First-principles data

- LaI$_{2}$Cl [I4/m, No. 87], (130) facet: r2SCAN+rVV10 surface energy 0.19 J/m²
- La2Hf3 [Cmcm], (100) surface: r2SCAN surface energy 0.44 J/m²
- Ni$_{3}$Mn$_{3}$V$_{4}$O$_{16}$ [C2, No. 5], (130) facet: r2SCAN+U surface energy 0.96 J/m²
- Sr$_{3}$MgZrO$_{6}$ [R$\bar{3}$c, No. 167], (10$\bar{1}$1) facet: r2SCAN surface energy 1.08 J/m²
- SrY2Ge4O12 [P4/nbm], (110) surface: r2SCAN surface energy 1.11 J/m²
- Fe$_{12}$CN$_{2}$ [P312, No. 149], (0001) facet: r2SCAN surface energy 2.12 J/m²
- Tl$_{2}$WO$_{6}$ [P2$_{1}$/c, No. 14], (100) facet: r2SCAN surface energy 0.55 J/m²
- MgRhSn2 [C2/m], (110) surface: r2SCAN surface energy 0.84 J/m²
- Cs$_{4}$TeO$_{5}$ [I4, No. 79], (101) facet: r2SCAN surface energy 0.24 J/m²
- VO(NO$_{3}$)$_{3}$ [P2$_{1}$/c, No. 14], (010) facet: r2SCAN+rVV10 surface energy 0.11 J/m²
- W$_{2}$Al$_{3}$Si [C222$_{1}$, No. 20], (131) facet: r2SCAN surface energy 2.15 J/m²
- SrCaHf$_{2}$O$_{6}$ [P4$_{2}$/nmc, No. 137], (101) facet: r2SCAN+rVV10 surface energy 1.66 J/m²
- ScNi$_{4}$Sn [F$\bar{4}$3m, No. 216], (331) facet, ISPIN = 1: r2SCAN surface energy 1.82 J/m²
- TlO(OH) [Pmn2$_{1}$, No. 31], (110) facet: r2SCAN+rVV10 surface energy 0.88 J/m²
- CrB-type tantalum monoboride, (130) facet: r2SCAN surface energy 3.68 J/m²
- La$_{3}$InN$_{2}$ [P6$_{3}$/mmc, No. 194], (20$\bar{2}$1) facet: r2SCAN (remark: perhaps lowered by a distortion) surface energy 0.78 J/m²